Calculated properties

LaTa2Ge2 (I4/mmm) | HSE (remark: doubtful: it includes the strain energy of another functional's geometry) | formation energy: -0.64 eV per atom
HfW2Si2C5 (R3m) | r²SCAN | formation energy: 0.16 eV per atom
C₃H₅F₅NNb (Pna2₁) | optB88-vdW (remark: doubtful: it includes the strain energy of another functional's geometry) | formation energy: -1.37 eV per atom
Sc₂InAuSe₄ (scandium indium gold selenide) (P2/m) | PET-MAD-S 1.6 (machine-learned potential) | formation energy: -1.14 eV per atom